First-principles data

PBE0-D3(BJ)/SMD//B3LYP-D4 run on reaction of HCl with the aluminum silicate model compound Al(OH)2(H2O)-OSi(OH)3 to break the Al–O bond under aqueous conditions, pathway with the new ligand coordinating to the metal first, 3 additional explicit waters, preformed etchant complex at 1 mol/L (remark: this method missed its lab check; includes the metal's uptake of water; the metal may hold too few waters; forms with a further bridge, which can be much lower, were left out) finished: free energy of the pre-reaction complex with respect to the isolated reactants at 25 °C = -35.0 kJ/mol, ΔG‡(TS1) vs. separated reactants (Al–Cl formation, 25 °C) = -18.1 kJ/mol, Gibbs free energy at 25 °C of intermediate Int1 (after the metal binds a new ligand other than water, before bond cleavage) referenced to the infinitely separated reactants = -35.4 kJ/mol, Gibbs free energy change from the isolated reactants to the second transition state (hydrogen transfer) at 25 °C = 4.3 kJ/mol, ΔG(IM2) relative to isolated reactants (bond unbroken, new metal-bound group other than H₂O, T = 25 °C) = 1.6 kJ/mol, ΔG‡ for Al-O bond cleavage via TS3 measured from the separated reactants at 25 °C = 15.1 kJ/mol
ωB97M-V/SMD//B3LYP-D4 run on the aqueous cleavage of the Ge-Si bond of Ge(OSiH3)2(SiH3)-SiH3 (a cluster model of SiGe under its native oxide) by HF2⁻, 3 further explicit waters, etchant at 1 mol/L, associative path (remark: this method missed its lab check) finished: free energy of the pre-reaction complex with respect to the isolated reactants at 25 °C = 23.9 kJ/mol, free energy of intermediate 1 (adduct) at 25 °C with respect to the separated reactants = 28.9 kJ/mol, ΔG of the second intermediate vs. separated reactants (bond broken, new group bound to the center, 25 °C) = 130.4 kJ/mol, free energy of the product complex with respect to the isolated reactants at 25 °C = -35.6 kJ/mol